Within MS-B86bl, ordered Ge₀.₉Si₀.₁ (space group R3m, rhombohedral) (remark: doubtful: it includes the strain energy of another functional's geometry) is found to have a heat of formation of 0.01 eV atom⁻¹. Within MACE-MPA-0 (machine-learned potential), Hf3Zr (space group Pm-3m) is found to have a volume of 22.5 Å^3/atom. Ru2AlGa (space group P4/mmm) was studied in DFT-r2SCAN, where its volume equals 13.4 Å^3/atom. Mg₂ZnS₂Se (space group Cmc2₁, orthorhombic) was studied in DFT-HSE06, where its elastic Debye temperature θ_D equals 317.4 K. Within DFT-HSE06, LiYAuGa (space group F4̄3m, cubic) (remark: without LO-TO splitting) is found to have an ω_max(Γ) of 292 cm^-1. Within PET-OMAD-S (machine-learned potential), TiRuZnSn (space group I4̄m2, tetragonal) is found to have a Hill shear modulus of 29.37 GPa, a Young's modulus E in the Hill approximation of 82.83 GPa, a c11 of 183.0 GPa, a c12 of 134.8 GPa, a c13 of 140.7 GPa and a c33 of 181.0 GPa. Hf₃TaCN₃ (space group P4/mmm, tetragonal) was studied in DFT (LDA), where its heat of formation equals -1.80 eV atom⁻¹. ordered In₀.₅Al₁.₅NAs (space group P3m1, trigonal) was studied in DFT-PBEsol, where its lowest optical-branch frequency at the BZ center (negative for an imaginary mode) equals 47.34 cm^-1. Within MACE-MPA-0+D3(BJ) (machine-learned potential), ordered Hf₀.₂₅Ti₀.₇₅NBr (space group Pm, monoclinic) is found to have a bulk modulus of 54 GPa. Mg₂GaBiO₆ (space group R3, rhombohedral) (ε_biax = -1.5% in the (101̄0) plane) was studied in DFT-HSE06, where its volume equals 10.7 Å^3/atom. Within MACE-MPA-0 (machine-learned potential), ordered Hg₀.₂₅Mg₀.₇₅Se₀.₂₅Te₀.₇₅ (space group Amm2, orthorhombic) is found to have a bulk modulus of 37 GPa. Au₂SiS₃ (space group Cc, monoclinic) was studied in PET-MAD-S 1.6 (machine-learned potential), where its heat of formation equals -0.33 eV atom⁻¹.